Simulation summary

clean ruthenium (0001) surface, reaction C3H8ClSi* → CH2* + C2H6ClSi* at a full inhibitor layer of chlorotrimethylsilane (bound by SiMe3Cl → SiC3H8Cl* + ½ H2; 2.5 per nm²), 1.57 nm² cell by transition-state theory on r²SCAN+rVV10 (remark: this method missed its lab check on layers' densities and losses; some of the layer's molecules broke further as it was packed; the products may lie far above their lowest places; with estimated vibrations) → log10 of the rate constant of the reverse reaction in s⁻¹ at 250 °C 9.9
bare TiN(100) surface, reaction Ru(tmm)(CO)3 → Ru(tmm)(CO)2* + CO* (Ru(tmm)(CO)3 = tricarbonyl(trimethylenemethane)ruthenium) at a full inhibitor layer of pentanenitrile (bound by BuCN → C5H8N* + ½ H2; 2.8 per nm²), 1.78 nm² cell, gas at 10 Pa by transition-state theory on rev-vdW-DF2//r²SCAN+rVV10 (remark: not checked against measurements; from a constrained structure, not a true saddle; with estimated vibrations) → log10 of the rate constant of the reverse reaction in s⁻¹ at 250 °C 3.5
bare W(110), reaction Hf(MeCp)2Me2 → C14H19Hf* + H* (by C-H scission; Hf(MeCp)2Me2 = dimethylbis(methylcyclopentadienyl)hafnium) at a full inhibitor layer of acetic acid (bound by AcOH → C2H3O2* + ½ H2; 7.4 per nm²), less one molecule per cell,, 1.48 nm² cell, gas at 10 Pa by transition-state theory on r²SCAN+rVV10 (remark: not checked against measurements; a product has no bond to the surface, and might desorb; with estimated vibrations) → log10 of the rate constant of the reverse reaction in s⁻¹ at 250 °C -1.1
clean cobalt (0001) surface, reaction C4H10O3P* → C4H10O2P* + O* at a full inhibitor layer of butylphosphonic acid (bound by BuPO3H2 → PC4H10O3* + ½ H2; 5.4 per nm²), 1.47 nm² cell by transition-state theory on optB88-vdW//r²SCAN+rVV10 (remark: r2SCAN+rVV10 missed its lab check on layers' densities and losses; the products may lie far above their lowest places; with estimated vibrations) → log10 of the rate constant of the reverse reaction in s⁻¹ at 250 °C 12.3